First-principles data

* ThCu₂P₂ (thorium copper phosphide) (No. 164): hybrid DFT (HSE06) theoretical band gap 0.38 eV
* V₁₀Fe intermetallic (No. 12): DFT (r2SCAN) resistivity times mean free path along worst axis 9.78 ×10⁻¹⁶ Ω m², spin polarisation of current 26 %
* Zr5Bi3N (P63/mcm): DFT (r2SCAN) elastic constant (C11) 169 GPa, elastic constant (C12) 87.3 GPa, elastic constant (C13) 70.8 GPa, elastic constant (C33) 186 GPa, elastic constant (C44) 51.4 GPa
* CaHfWO6 (P-31c): hybrid DFT (HSE06) theoretical least direct gap 5.03 eV, theoretical band gap with spin-orbit coupling 4.91 eV, theoretical least direct gap with spin-orbit coupling 4.92 eV
* CrMnPtZn (F-43m): DFT (r2SCAN) sizes of spin moments (with spin-orbit coupling, Cr) 3.20 μB, sizes of spin moments (with spin-orbit coupling, Mn) 3.87 μB, sizes of spin moments (with spin-orbit coupling, Pt) 0.23 μB, net spin moment (with spin-orbit coupling) 0.81 μB per formula unit
* La₆Si₂ON (No. 225): DFT (r2SCAN) interband ε2 (0.5 eV) 28, interband ε2 (0.75 eV) 25, interband ε2 (1 eV) 11, interband ε2 (1.25 eV) 17, interband ε2 (1.5 eV) 13, interband ε2 (2 eV) 16
* Sr2ZrF8 (I-42m): DFT (r2SCAN) field gradient Vzz (Sr) 4.43 ×10²¹ V/m², field gradient's asymmetry (Sr) 0.03, quadrupole coupling size (Sr) 32.7 MHz, highest NQR line (Sr) 5.45 MHz, field gradient Vzz (Zr) 8.79 ×10²¹ V/m², field gradient's asymmetry (Zr) 0.00
* ScInF₄ (scandium indium fluoride) (No. 15): DFT (r2SCAN) mean electron mass 2.70 m_e
* C₁₂H₆Br₂Cu₂FeN₈ (No. 15): r²SCAN+rVV10 theoretical least direct gap 1.24 eV
* Ag₂SbAsTe₄ (No. 10): r²SCAN+rVV10 colour CIELAB (L*) 90, colour CIELAB (a*) -1, colour CIELAB (b*) -2, colour CIELAB (C*) 2
* Ti₇As₂S₂ (No. 44): DFT (r2SCAN) plasma frequency 2.29 eV, rms Fermi velocity 2.45 ×10⁵ m/s, resistivity times mean free path 23.7 ×10⁻¹⁶ Ω m², lowest plasma frequency 1.67 eV, highest plasma frequency 2.67 eV, resistivity times mean free path along best axis 17.7 ×10⁻¹⁶ Ω m²
* NaLiO (sodium lithium oxide) (No. 129): DFT (r2SCAN) energy above hull 8 meV/atom, cohesive energy 3.49 eV/atom, density 2.57 g/cm³